We ran r2SCAN+rVV10 on Bi2In2Se5 (bismuth indium selenide) (P-3m1) and found that its magnetic moment per atom is 0.00 μ_B/atom. We ran r2SCAN+rVV10 on the (11-22) surface plane of LaAcO3 (lanthanum actinium oxide) (P3m1) and found that its surface formation energy is 1.18 J/m². When RbNaCa2I6 (rubidium sodium calcium iodide) (P-31m) is calculated with HSE06 hybrid DFT, the theoretical min. direct gap is 5.15 eV. When the Pd-Pb compound Pd5Pb (C2/m) is calculated with r2SCAN meta-GGA, the shear modulus is 33 GPa and the Young's modulus is 92 GPa.